At the r2SCAN+rVV10 level, thiophene adsorbed on bare C54-TiSi2(001) (coverage 0.64 per nm², intact) (remark: the thin slab distorts; the surface is metastable, as it has a lower form) shows a shortest bond from adsorbate C to surface Ti of 2.66 angstrom, a shortest bond from adsorbate S to surface Ti of 2.65 angstrom, a shortest bond from adsorbate C to surface Si of 1.95 angstrom, a largest change in sulfur-carbon bond length on adsorption of 0.133 angstrom, a largest Δr(C–C) upon adsorption of 0.125 angstrom and a largest change in carbon-hydrogen bond length on adsorption of 0.014 angstrom.
At the r2SCAN+rVV10 level, NiCp2 adsorbed on bare anatase TiO2(101) (coverage 0.86 per nm², intact) (remark: the gap nearly closes, so it's sensitive to the cell and method) shows a shortest bond from adsorbate C to surface Ti of 2.72 angstrom, a largest change in nickel-carbon bond length on adsorption of -0.021 angstrom and a largest Δr(C–C) upon adsorption of 0.011 angstrom.
At the rev-vdW-DF2 level, the CO2 + bare TiN(111) (Ti-terminated) system (coverage 1.08 per nm², intact) (remark: the program warned about an electronic state; at best metastable, as a reacted form is lower in r2SCAN+rVV10) shows a shortest bond from adsorbate C to surface Ti of 2.13 angstrom.
According to r2SCAN+rVV10, SiMe4 adsorbed on bare Ti(0001) (coverage 0.84 per nm², intact) (remark: the slab's magnetism is unchecked; the slab's magnetism is probably much exaggerated) has a shortest bond from adsorbate C to surface Ti of 2.85 angstrom, a largest change in carbon-hydrogen bond length on adsorption of 0.015 angstrom and a largest change in silicon-carbon bond length on adsorption of 0.012 angstrom.
According to rev-vdW-DF2, CNH2 adsorbed on Si/Ti-terminated Ti5Si3(0001) (remark: the program warned about an electronic state) has a shortest C–Ti bond length between adsorbate and surface of 1.98 angstrom, a shortest N–Ti bond length between adsorbate and surface of 2.19 angstrom, a C–N bond length in the adsorbate of 1.42 angstrom and a N–H bond length in the adsorbate of 1.02 angstrom.
At the rev-vdW-DF2 level, chain-C6 adsorbed on Al-terminated γ-TiAl(110) (chain-C6: a chain of bare carbon atoms) shows a shortest C–Ti bond length between adsorbate and surface of 2.04 angstrom, a shortest C–Al bond length between adsorbate and surface of 1.96 angstrom and a longest carbon-carbon bond length in the adsorbate of 1.44 angstrom.